Simulation summary

crystal; symmetry; method; D(E) averaged from about 0.4 eV below to about 0.4 eV above EF [states/eV per atom]; mixing energy relative to In3AlN2P2 and Ga3AlN2P2 in the Cm structure [meV per atom]
Al2Ga5InN4P4; P1; DFT (r2SCAN); 0.051; 50.33